DFT results

Formula, Symmetry, Method, Result
Cu3InLa3, #63, r2SCAN, nearest neighbours (Cu–Cu) 2.54 Å; nearest neighbours (Cu–In) 2.80 Å; nearest neighbours (La–Cu) 3.06 Å
Ag2O2Pd, #12, r2SCAN, energy of formation -0.30 eV per atom
AlH4KO14P4, #2, r²SCAN+rVV10, gap slope with pressure 81.2 meV/GPa; calculated gap slope with log volume -3.17 eV; calculated least direct gap slope with log volume -3.64 eV; hydrostatic bulk modulus 39.0 GPa
Ag2Br8CeSn, #10, r²SCAN+rVV10, plasma frequency 1.40 eV; rms Fermi velocity 1.65 ×10⁵ m/s; resistivity times mean free path 68.0 ×10⁻¹⁶ Ω m²; lowest plasma frequency 0.49 eV; highest plasma frequency 2.25 eV; resistivity times mean free path along best axis 27.9 ×10⁻¹⁶ Ω m²
YMg4Pt, Pmma, r2SCAN, plasma frequency 3.81 eV; rms Fermi velocity 5.08 ×10⁵ m/s; resistivity times mean free path 18.3 ×10⁻¹⁶ Ω m²; lowest plasma frequency 2.70 eV; highest plasma frequency 4.53 eV; resistivity times mean free path along best axis 13.6 ×10⁻¹⁶ Ω m²
AgMg2Sc, #139, r2SCAN, energy of formation -0.16 eV per atom
C21H15ClO2S, #2, r²SCAN+rVV10, electron mass (at 8° from c) 3.5 m_e; electron mass (at 13° from the normal to the ac plane) 16 m_e
Al4NiSc, #51, r2SCAN, plasma frequency 3.29 eV; rms Fermi velocity 3.41 ×10⁵ m/s; resistivity times mean free path 17.5 ×10⁻¹⁶ Ω m²; lowest plasma frequency 2.97 eV; highest plasma frequency 3.51 eV; resistivity times mean free path along best axis 15.2 ×10⁻¹⁶ Ω m²